Computed values

r2SCAN+rVV10//rev-vdW-DF2 run on reaction MoH2Cp2* → MoH2(cyclo[CCHCHCHCH])(Cp)* + H* on Mo(110) precovered with 4.6 NH per nm², A = 1.75 nm² (remark: the same calculation in rev-vdW-DF2 missed its lab check on clean surfaces' barriers; the barrier may be too high, as the path starts above the reactants' lowest state) finished: E_TS relative to the gas-phase reactant = -3.01 eV
r2SCAN+rVV10//rev-vdW-DF2 run on the reaction Ru(chd)(CO)3* → Ru(CO)3* + chd* on Ru(10-15) precovered with 5.9 CO per nm², 1.69 nm² cell, chd: 1,3-cyclohexadiene (remark: the same calculation in rev-vdW-DF2 missed its lab check on clean surfaces' barriers; the barrier may be far too high, as the path may not begin at the reactant's lowest pose; any barrier to entering the layer is left out; DFT didn't follow the whole path) finished: E_TS relative to the gas-phase reactant = -3.28 eV
RPBE//rev-vdW-DF2 run on the reaction Rh(CH2CHCHCH2)(Cp)* → Rh(CH2CHCHCH)(Cp)* + H* on Rh(111) precovered with 10.2 O per nm², 1.57 nm² cell (remark: any barrier to entering the layer is left out) finished: E_TS relative to the gas-phase reactant = 1.59 eV
r2SCAN+rVV10//rev-vdW-DF2 run on the reaction Co(CO)3(NO)* → Co(CO)3* + NO* on Co/Si-terminated CoSi(100) precovered with 4.3 I per nm², 1.17 nm² cell (remark: the same calculation in rev-vdW-DF2 missed its lab check on clean surfaces' barriers; any barrier to entering the layer is left out; the slab's lower magnetic state isn't used) finished: E_TS relative to the gas-phase reactant = -1.52 eV
optB88-vdW//rev-vdW-DF2 run on the reaction SiH3N(CH3)2* → SiH2N(CH3)2* + H* on Si-terminated CoSi2(111) precovered with 1.8 PF3 per nm², 1.12 nm² cell (remark: the same calculation in rev-vdW-DF2 missed its lab check on clean surfaces' barriers; any barrier to entering the layer is left out) finished: E_TS relative to the gas-phase reactant = -0.41 eV
RPBE//rev-vdW-DF2 run on Nb(CH3)3Cl2(a) → Nb(CH3)3Cl(a) + Cl(a) on Si-terminated NbSi2(10-12) predosed to a coverage of 5.2 I atoms/nm², A = 1.53 nm² (remark: the surface itself rearranges; the layer rearranges into a higher form than its reference, and a lower one may exist) finished: E_TS relative to the gas-phase reactant = 3.95 eV
RPBE//rev-vdW-DF2 run on MoO2Br2(a) → MoOBr2(a) + O(a) on Si-terminated Mo3Si(110) predosed to a coverage of 7.4 Cl atoms/nm², A = 1.35 nm² (remark: the saddle has no imaginary mode on a rigid slab; the layer rearranges into a higher form than its reference, and a lower one may exist) finished: E_TS relative to the gas-phase reactant = 2.08 eV
rev-vdW-DF2 run on dissociation of SiHCl3* into SiHCl2* and Cl* on the Si-terminated (112) surface of tetragonal MoSi2 precovered with 16.9 Si/nm², A = 1.24 nm² (remark: this method missed its lab check on clean surfaces' barriers; the layer has a lower arrangement that the search missed; the surface itself rearranges; counts from the reactant's rearranged layer; the top may be too high, as its layer is in a higher form than the reactant's) finished: E_TS relative to the gas-phase reactant = 0.13 eV, transition-state energy relative to that on the clean surface, both referenced to the gas phase = -0.04 eV